Simulation summary

| crystal | functional | remark | highest Γ-point phonon frequency [cm-1] |
|---|---|---|---|
| cadmium silicon phosphide chalcopyrite | revTPSS | without LO-TO splitting | 478 |